{"formula": "Ta₂O₅", "sg": "P2/m", "xc": "r2SCAN", "shear modulus [GPa]": 76, "Young's modulus [GPa]": 202, "lab value": "Ta2O5 (amorphous): Young's modulus = 140 GPa (500 nm thick deposited film, nanoindentation); Ta2O5 (phase not stated): shear modulus = 58 GPa (effective C44 of textured sputtered film, surface acoustic waves)"}
{"formula": "TaNi₁₃Pd₂Al₄", "sg": "P4/mmm", "xc": "r2SCAN", "shear modulus [GPa]": 98, "Young's modulus [GPa]": 254}
{"formula": "ThOTe", "sg": "P4/nmm", "xc": "r2SCAN+rVV10", "shear modulus [GPa]": 55, "Young's modulus [GPa]": 135}
{"formula": "ZrSn₃O₈", "sg": "Cmmm", "xc": "r2SCAN", "shear modulus [GPa]": 97, "Young's modulus [GPa]": 252}
{"formula": "Co₃Cu₅In₁₆", "sg": "P4/mmm", "xc": "r2SCAN", "shear modulus [GPa]": 35, "Young's modulus [GPa]": 90}
{"formula": "CuAgAl", "sg": "P2/m", "xc": "r2SCAN", "shear modulus [GPa]": 36, "Young's modulus [GPa]": 98}
{"formula": "Cu₂Mg₈S₉", "sg": "P3̄1m", "xc": "r2SCAN+rVV10", "shear modulus [GPa]": 46, "Young's modulus [GPa]": 116}
{"formula": "HfN", "sg": "P6₃/mmc", "xc": "r2SCAN", "shear modulus [GPa]": 172, "Young's modulus [GPa]": 429, "lab value": "HfN (NaCl type, Fm-3m): Young's modulus = 464 GPa; HfN (rock salt, Fm-3m): shear modulus = 174 GPa"}
{"formula": "LiAgSiTe3", "sg": "Cc", "xc": "r2SCAN+rVV10", "shear modulus [GPa]": 11, "Young's modulus [GPa]": 30}
{"formula": "Th2Te3Se3", "sg": "Pm", "xc": "r2SCAN", "shear modulus [GPa]": 13, "Young's modulus [GPa]": 32}
{"formula": "YAgOTe", "sg": "P4/nmm", "xc": "r2SCAN", "shear modulus [GPa]": 37, "Young's modulus [GPa]": 97}
{"formula": "Hf3Ti2N6", "sg": "R-3m", "xc": "PBEsol", "shear modulus [GPa]": 111, "Young's modulus [GPa]": 289}
{"formula": "ThMg₂Si₂", "sg": "P3̄m1", "xc": "r2SCAN", "shear modulus [GPa]": 52, "Young's modulus [GPa]": 127}
{"formula": "IrS₂", "sg": "P3̄m1", "xc": "r2SCAN", "shear modulus [GPa]": 36, "Young's modulus [GPa]": 91}
{"formula": "PtTiO₄", "sg": "Cmmm", "xc": "r2SCAN", "shear modulus [GPa]": 91, "Young's modulus [GPa]": 244}
{"formula": "Al₃UMo₄O₂₀", "sg": "P1̄", "xc": "r2SCAN+U", "shear modulus [GPa]": 18, "Young's modulus [GPa]": 46}